{"compound": "Pb3Cd2S5", "space_group": "R-3m", "method": "PBEsol", "mean atomic volume [A^3/atom]": 23}
{"compound": "Ta5V", "space_group": "P-3m1", "method": "PBEsol", "mean atomic volume [A^3/atom]": 17}